DFT results

orthorhombic IrCu₂Al₃ (Cmmm, No. 65), +3.6% biaxial (001) strain at constant perpendicular cell length by DFT (r2SCAN) → mean distance to the nearest neighbour 2.622 Å, shortest distance from Al to its first shell of neighbours 2.615 Å, longest distance from Al to its first shell of neighbours 3.077 Å
LaLuO3 (P3m1), +1.6% uniaxial strain along [0001] by DFT (PBE) (remark: doubtful) → mean distance to the nearest neighbour 2.284 Å, shortest distance from O to its first shell of neighbours 2.158 Å
Mo₂SeS₃, isolated sheet, +0.8% in-plane biaxial strain by DFT (PBE) → mean distance to the nearest neighbour 2.438 Å, height between the outermost atoms 3.442 Å, shortest distance from Se to its first shell of neighbours 2.548 Å, longest distance from Se to its first shell of neighbours 2.551 Å
tetragonal Ba₂SnZrO₆ (P4/mmm, No. 123), cell parameters taken from Ba₂SnTiO₆ by DFT (PBE) → mean distance to the nearest neighbour 2.220 Å, mean distance from the Zr site to its 6 nearest neighbours 2.062 Å
orthorhombic WTiO₄ (Cmmm, No. 65), +3% biaxial (010) strain at constant perpendicular cell length by DFT (PBEsol) → mean distance to the nearest neighbour 2.015 Å, shortest distance from O to its first shell of neighbours 2.010 Å, longest distance from O to its first shell of neighbours 2.031 Å
tetragonal Ba₂TiSnO₆ (P4/mmm, No. 123), +1% biaxial (001) strain at constant perpendicular cell length by DFT (PBEsol) → mean distance to the nearest neighbour 2.179 Å, shortest distance from Ti to its first shell of neighbours 1.946 Å, longest distance from Ti to its first shell of neighbours 2.054 Å
cubic TiGe (F4̄3m, No. 216), cell parameters taken from PbGe by DFT (PBE) → mean distance to the nearest neighbour 2.788 Å, mean distance from the Ti site to its 4 nearest neighbours 2.788 Å
monoclinic Cu₂PbO₂ (C2/c, No. 15), +2.25% [001]/[010] shear strain by DFT (r2SCAN) → mean distance to the nearest neighbour 1.935 Å, shortest distance from Pb to its first shell of neighbours 2.275 Å, longest distance from Pb to its first shell of neighbours 2.497 Å